Simulation summary

An O atom (bonded to 1 In, 2 Ga and 1 Zn; 3.75 Å from the defect) at interstitial H (charge -1; as a hydroxyl; nearest metals Ga at 2.3 Å, Ga at 2.4 Å, Zn at 2.4 Å, In at 2.6 Å and Zn at 2.7 Å) in InGaZnO4 (amorphous) was studied in HSE06 on r²SCAN geometries (remark: such values missed their lab check; a learned potential made the glass; it may ionize in a larger cell; metals trap two of the electrons, and in HSE06 such forms are almost never as stable as charge +1; includes a lasting rearrangement of the glass), where its quadrupole coupling C_Q of ¹⁷O equals 4.05 MHz.
Within LAK on r²SCAN geometries, an O atom (bonded to 3 Ga at 1.84 to 1.95 Å) in amorphous In-Ga-O with In:Ga = 1:2 (defect-free, quenched sample 1) (remark: such values missed their lab check; a learned potential made the glass) is found to have a quadrupole coupling C_Q of ¹⁷O of 6.25 MHz.
Within LAK on r²SCAN geometries, an O atom (bonded to 1 In and 2 Ga; 2.94 Å from the defect) at an O vacancy holding one H (charge -1; as H on metal; the missing O was bonded to 2 In and 2 Zn; nearest metals In at 2.1 Å, Zn at 2.2 Å, Zn at 2.3 Å, In at 2.4 Å and In at 2.8 Å) in non-crystalline In–Ga–Zn oxide with [In]:[Ga]:[Zn] = 4:2:3 (remark: such values missed their lab check; a learned potential made the glass; it may ionize in a larger cell; metals trap two of the electrons, and in HSE06 such forms are almost never as stable as charge +1) is found to have a quadrupole coupling C_Q of ¹⁷O of 5.80 MHz.
Within HSE06 on r²SCAN geometries, an O atom (bonded to 3 In and 1 Ga; 3.45 Å from the defect) at interstitial H (charge -1; as H on metal; nearest metals In at 1.8 Å, Zn at 2.0 Å, In at 2.8 Å, In at 2.9 Å and Ga at 2.9 Å) in non-crystalline In–Ga–Zn oxide with [In]:[Ga]:[Zn] = 2:1:1 (remark: such values missed their lab check; a learned potential made the glass; usually not the lowest form at this charge) is found to have a quadrupole coupling C_Q of ¹⁷O of 4.23 MHz.